Computed values

| Formula | Case | Functional | Remark | Result |
|---|---|---|---|---|
| aqueous oxidation of the Si-Si bond of Si(OH)-Si at a corner of a ten-atom cage cut from silicon and capped with H, as on a (111) face (a cluster model of silicon) by H2SO5 | extra explicit H2O: 3, etchant: 1 M and preassociated, oxidation: multistep | r²SCAN-D4/SMD//B3LYP-D4 | this method missed its lab check | Gibbs energy of the reactant complex relative to the separated reactants (25 °C) 13.3 kJ/mol; Gibbs energy of the intermediate relative to the separated reactants (adduct, 25 °C) 69.4 kJ/mol; Gibbs energy of the second transition state relative to the separated reactants (Si-O forms, Si-Si breaks, O-O breaks and 2 H transfers, 25 °C) 59.6 kJ/mol; Gibbs energy of the product complex relative to the separated reactants (25 °C) -474.8 kJ/mol |
| aqueous cleavage of the Zn-O bond of Zn(OH)(H2O)2-OZn(OH)(H2O)2 (a cluster model of an oxide of In, Ga, Zn or Sn, such as IGZO or ITO) by acetic acid | 3 additional explicit waters, etchant concentration 1 mol/L, via initial coordination of the entering group to the metal | ωB97M-V/C-PCM//B3LYP-D4 | this method missed its lab check; includes the metal's uptake of water; the metal may hold too few waters; forms with a further bridge, which can be much lower, were left out | Gibbs energy of the reactant complex relative to the separated reactants (25 °C) -40.2 kJ/mol |
| the aqueous cleavage of the Si-O bond of Si(OH)3-OB(OH)3⁻ (a cluster model of borosilicate glass) by F⁻ with NH4⁺ | 3 further explicit waters, etchant at 1 mol/L, its parts already together, associative path | ωB97M-V/SMD//B3LYP-D4 | this method missed its lab check | Gibbs energy of the reactant complex relative to the separated reactants (25 °C) 3.6 kJ/mol; Gibbs energy of the first transition state relative to the separated reactants (Si-F forms, 25 °C) 44.1 kJ/mol; Gibbs energy of the first intermediate relative to the separated reactants (adduct, 25 °C) 35.2 kJ/mol; Gibbs energy of the second intermediate relative to the separated reactants (adduct, 25 °C) 36.0 kJ/mol; Gibbs energy of the third transition state relative to the separated reactants (Si-O breaks, 25 °C) 42.9 kJ/mol; Gibbs energy of the product complex relative to the separated reactants (25 °C) 30.8 kJ/mol |
| Ge–Ge bond oxidation in GeH2(GeH3)-GeH3 (a germanium cluster model) by H2O2 in aqueous solution | one-step oxidation, [etchant] = 1 M, 6 extra explicit H2O | LC-ωPBE-D3(BJ)/SMD//B3LYP-D4 | this method missed its lab check | Gibbs energy of the reactant complex relative to the separated reactants (25 °C) 19.8 kJ/mol; Gibbs energy of the transition state relative to the separated reactants (2 Ge-O bonds form, Ge-Ge breaks and O-O breaks, 25 °C) 204.2 kJ/mol; Gibbs energy of the product complex relative to the separated reactants (25 °C) -322.3 kJ/mol |
| aqueous reaction SiF3-NHSiF3 + OH⁻ (Si–N scission, SiN_x cluster model) | 3 extra explicit H2O, [etchant] = 1 M, associative pathway | ωB97M-V/SMD//B3LYP-D4 | this method missed its lab check | Gibbs energy of the reactant complex relative to the separated reactants (25 °C) -37.0 kJ/mol; Gibbs energy of the first transition state relative to the separated reactants (Si-O forms and 2 H transfers, 25 °C) 3.1 kJ/mol; Gibbs energy of the first intermediate relative to the separated reactants (adduct, 25 °C) -103.6 kJ/mol; Gibbs energy of the second intermediate relative to the separated reactants (adduct, 25 °C) -67.5 kJ/mol; Gibbs energy of the third transition state relative to the separated reactants (Si-N breaks and 2 H transfers, 25 °C) -18.9 kJ/mol; Gibbs energy of the product complex relative to the separated reactants (25 °C) -117.4 kJ/mol |
| aqueous Ta-O scission with HF2⁻ as the etching species (TaO(OH)2-OTaO(OH)2 cluster for Ta2O5) | 3 additional explicit waters, etchant concentration 1 mol/L, via initial coordination of the entering group to the metal | r²SCAN-D4/SMD//B3LYP-D4 | this method missed its lab check; includes the metal's uptake of water; the metal may hold too few waters; forms with a further bridge, which can be much lower, were left out | Gibbs energy of the reactant complex relative to the separated reactants (25 °C) -78.2 kJ/mol; Gibbs energy of the first transition state relative to the separated reactants (Ta-F forms and H transfer, 25 °C) -54.5 kJ/mol; Gibbs energy of the second transition state relative to the separated reactants (H transfer, 25 °C) -105.0 kJ/mol; Gibbs energy of the second intermediate relative to the separated reactants (with the bond whole and a new group other than water on the metal, 25 °C) -121.2 kJ/mol; Gibbs energy of the third transition state relative to the separated reactants (Ta-F forms, 25 °C) -98.7 kJ/mol |
| Si–H bond scission by OH⁻(aq) in the SiGe model cluster SiH(GeH3)(OH)–H | 3 extra explicit H2O, [etchant] = 1 M, associative pathway | LC-ωPBE-D3(BJ)/SMD//B3LYP-D4 | this method missed its lab check | Gibbs energy of the reactant complex relative to the separated reactants (25 °C) -9.8 kJ/mol; Gibbs energy of the first transition state relative to the separated reactants (Si-O forms, 25 °C) 49.3 kJ/mol; Gibbs energy of the first intermediate relative to the separated reactants (adduct, 25 °C) 17.2 kJ/mol; Gibbs energy of the second transition state relative to the separated reactants (Si-H breaks, 25 °C) 49.3 kJ/mol; Gibbs energy of the second intermediate relative to the separated reactants (with the bond broken and a new group on the center, 25 °C) 21.8 kJ/mol; Gibbs energy of the third transition state relative to the separated reactants (H transfer, 25 °C) 29.4 kJ/mol |
| Ge–Ge bond oxidation in Ge(OH)F2-GeH3 (a germanium cluster model) by H2O2 in aqueous solution | with 3 extra water molecules treated explicitly, 1 mol L⁻¹ etchant, oxidation via a multistep mechanism | ωB97M-V/C-PCM//B3LYP-D4 | this method missed its lab check | Gibbs energy of the reactant complex relative to the separated reactants (25 °C) 35.2 kJ/mol; Gibbs energy of the first transition state relative to the separated reactants (Ge-O forms, Ge-Ge breaks and 2 H transfers, 25 °C) 62.3 kJ/mol; Gibbs energy of the first intermediate relative to the separated reactants (with the bond broken and nothing in its place, 25 °C) 30.8 kJ/mol; Gibbs energy of the second intermediate relative to the separated reactants (with the bond broken and nothing in its place, 25 °C) 17.5 kJ/mol; Gibbs energy of the third transition state relative to the separated reactants (Ge-O forms, O-O breaks and 3 H transfers, 25 °C) 106.1 kJ/mol; Gibbs energy of the product complex relative to the separated reactants (25 °C) -346.6 kJ/mol |
| the aqueous cleavage of the Ge-Ge bond of Ge(OGeH3)2(GeH3)-GeH3 (a cluster model of germanium under its native oxide) by HF2⁻ | 3 further explicit waters, etchant at 1 mol/L, direct path with no adduct | r²SCAN-D4/SMD//B3LYP-D4 | this method missed its lab check | Gibbs energy of the reactant complex relative to the separated reactants (25 °C) 23.3 kJ/mol; Gibbs energy of the first intermediate relative to the separated reactants (with the bond broken and a new group on the center, 25 °C) 103.6 kJ/mol; Gibbs energy of the second transition state relative to the separated reactants (Ge-F forms and H transfer, 25 °C) 109.6 kJ/mol; Gibbs energy of the second intermediate relative to the separated reactants (with the bond broken and a new group on the center, 25 °C) 98.7 kJ/mol; Gibbs energy of the product complex relative to the separated reactants (25 °C) -6.2 kJ/mol |
| the aqueous cleavage of the Si-O bond of Si(CH3)2(OH)-OSiH3 (a cluster model of a low-k organosilicate) by H3PO4 with H3O⁺ | 3 further explicit waters, etchant at 1 mol/L, its parts already together, direct path with no adduct | ωB97M-V/SMD//B3LYP-D4 | this method missed its lab check | Gibbs energy of the reactant complex relative to the separated reactants (25 °C) 20.2 kJ/mol; Gibbs energy of the transition state relative to the separated reactants (Si-O forms, Si-O breaks and 2 H transfers, 25 °C) 88.0 kJ/mol; Gibbs energy of the product complex relative to the separated reactants (25 °C) 30.2 kJ/mol |
| the aqueous cleavage of the In-N bond of In(OH)2(H2O)-NHIn(OH)2(H2O) (a cluster model of InN) by H2O2 (keeping its O-O bond) | 3 further explicit waters, etchant at 1 mol/L, a path on which the metal first binds the new group | LC-ωPBE-D3(BJ)/SMD//B3LYP-D4 | this method missed its lab check; includes the metal's uptake of water; the metal may hold too few waters; forms with a further bridge, which can be much lower, were left out | Gibbs energy of the reactant complex relative to the separated reactants (25 °C) -31.9 kJ/mol; Gibbs energy of the first transition state relative to the separated reactants (In-O forms and H transfer, 25 °C) -8.1 kJ/mol; Gibbs energy of the intermediate relative to the separated reactants (with the bond whole and a new group other than water on the metal, 25 °C) -28.6 kJ/mol; Gibbs energy of the second transition state relative to the separated reactants (In-N breaks, 25 °C) 31.6 kJ/mol; Gibbs energy of the product complex relative to the separated reactants (25 °C) -40.7 kJ/mol |
| the aqueous cleavage of the Si-O bond of Si(OSiH3)F2-OSiH3 (a cluster model of SiO2) by F⁻ | 2 further explicit waters, etchant at 1 mol/L, associative path | ωB97M-V/C-PCM//B3LYP-D4 | this method missed its lab check | Gibbs energy of the reactant complex relative to the separated reactants (25 °C) 31.2 kJ/mol; Gibbs energy of the first intermediate relative to the separated reactants (adduct, 25 °C) -26.4 kJ/mol; Gibbs energy of the second transition state relative to the separated reactants (Si-O forms, 25 °C) -1.4 kJ/mol; Gibbs energy of the second intermediate relative to the separated reactants (adduct, 25 °C) -3.0 kJ/mol; Gibbs energy of the third transition state relative to the separated reactants (2 H transfers, 25 °C) 35.8 kJ/mol; Gibbs energy of the third intermediate relative to the separated reactants (adduct, 25 °C) 17.8 kJ/mol |